reaction Ir(cod)(Cp)* → Ir(cyclo[CCH2CH2CHCHCH2CH2CH])(Cp)* + H* on Ir(111) precovered with 7.4 O per nm², 1.61 nm² cell, cod: 1,5-cyclooctadiene | RPBE//rev-vdW-DF2 (remark: the barrier may be too high, as the path starts above the reactants' lowest state; any barrier to entering the layer is left out) | saddle-point energy with respect to the gaseous reactant 2.04 eV
dissociation N₂H₄* → NH₂NH* + H* on the Mo(110) surface precovered with 1.1 toluene molecules per nm², 1.75 nm² surface supercell | rev-vdW-DF2 (remark: this method missed its lab check on clean surfaces' barriers; any barrier to entering the layer is left out) | saddle-point energy with respect to the gaseous reactant -1.03 eV
formation of cyclo[C(CH₃)CH₂CH₂CH₂CH₂]* and H* from cyclo[CH(CH₃)CH₂CH₂CH₂CH₂]* on the Rh(100) facet | RPBE//rev-vdW-DF2 | saddle-point energy with respect to the gaseous reactant 1.34 eV
the reaction SiH4* → SiH3* + H* on Si-terminated CoSi2(111) precovered with 4.0 (Cp) per nm², 1.49 nm² cell | RPBE//rev-vdW-DF2 (remark: the layer has a lower arrangement that the search missed; the barrier may be too high, as the path starts above the reactants' lowest state; the saddle has no imaginary mode on a rigid slab; the layer rearranges into a higher form than its reference, and a lower one may exist; DFT didn't follow the whole path) | saddle-point energy with respect to the gaseous reactant 1.38 eV
surface reaction SiH₃Cl(ad) → SiH₃(ad) + Cl(ad) on the Si termination of C54-TiSi₂(111) in the presence of 15.4 preadsorbed F atoms per nm², 1.36 nm² surface supercell | RPBE//rev-vdW-DF2 (remark: the layer has a lower arrangement that the search missed; the barrier may be too high, as the path starts above the reactants' lowest state; the surface itself rearranges; counts from the reactant's rearranged layer; the top may be too high, as its layer is in a higher form than the reactant's; may include a further rebuilding of the surface) | saddle-point energy with respect to the gaseous reactant 3.03 eV
N₂H₄* → NH₂NH* + H* step on ruthenium(0001) carrying 1.9 preadsorbed 1,3-cyclohexadiene (chd) molecules per nm², 1.59 nm² cell, chd: 1,3-cyclohexadiene | optB88-vdW//rev-vdW-DF2 (remark: the same calculation in rev-vdW-DF2 missed its lab check on clean surfaces' barriers; any barrier to entering the layer is left out) | saddle-point energy with respect to the gaseous reactant -0.50 eV
reaction MoH2Cp2* → MoH2(cyclo[CCHCHCHCH])(Cp)* + H* on Si-terminated tetragonal MoSi2(112) precovered with 4.8 CH3 per nm², 1.65 nm² surface supercell | RPBE//rev-vdW-DF2 | saddle-point energy with respect to the gaseous reactant 3.61 eV
reaction Cu(dmap)2* → Cu(dmap)* + dmap* on Al-terminated θ-CuAl2(001) precovered with 2.7 C2H5 per nm², 1.83 nm² cell, dmap: 1-dimethylamino-2-propoxide | rev-vdW-DF2 (remark: this method missed its lab check on clean surfaces' barriers; the saddle has no imaginary mode on a rigid slab; the surface itself rearranges) | saddle-point energy with respect to the gaseous reactant -4.71 eV
the reaction Al(EtCp)(CH3)2* → Al(CH3)2* + (EtCp)* on Al/Ru-terminated RuAl(110) | rev-vdW-DF2 (remark: this method missed its lab check; further bonds break past the saddle) | saddle-point energy with respect to the gaseous reactant -3.02 eV
the reaction Al(CH3)2Cl* → Al(CH3)2* + Cl* on Al-terminated Al3Ti(110) precovered with 8.6 Br per nm², 1.4 nm² cell | RPBE//rev-vdW-DF2 (remark: the layer has a lower arrangement that the search missed; the surface itself rearranges; counts from the reactant's rearranged layer; the top may be too high, as its layer is in a higher form than the reactant's; may include a further rebuilding of the surface) | saddle-point energy with respect to the gaseous reactant 2.16 eV
elementary step HCl* → Cl* + H* on the (111) surface of NiSi terminated by both Ni and Si, pre-covered with 6.9 Cl per nm², 1.16 nm² surface supercell | RPBE//rev-vdW-DF2 | saddle-point energy with respect to the gaseous reactant 1.06 eV | transition-state energy relative to that on the clean surface, both referenced to the gas phase 0.88 eV